Computed values

DFT (PBEsol) gives tetragonal Y2IrRh (P4/mmm) an average DOS within approximately ±0.4 eV of the Fermi level of 0.429 states/eV per atom.

mBEEF gives rhombohedral BaSrPtGe (R3m) an average DOS within approximately ±0.4 eV of the Fermi level of 0.731 states/eV per atom.

HSE06 hybrid DFT predicts that tetragonal CdMo11Ir4 (I4_1/amd) (far configuration) has an average DOS within approximately ±0.4 eV of the Fermi level of 0.822 states/eV per atom.

DFT (PBEsol) gives an In-on-Mg substitution in tetragonal Ca2MgPt4Al3 (P-4m2) (on 1 of 4 sublattice sites) an average DOS within approximately ±0.4 eV of the Fermi level of 0.437 states/eV per atom.